DD-r²SCANH+SOC predicts that Rb2NaAlF6 (rubidium sodium aluminum fluoride) (P-3m1, trigonal) has a calculated E_g of 12.57 eV. DFT-r2SCAN gives intermetallic MgHfZrIn3 (I4/mmm, tetragonal) a mass density of 8.075 g/cm^3, an average distance from each atom to its closest neighbor of 3.123 Å, a lattice parameter along the a axis of 4.440 Å, a lattice parameter c of 26.64 Å, an average distance between Hf and its 12 nearest neighbours of 3.134 Å and an average distance between Zr and its 12 nearest neighbours of 3.134 Å.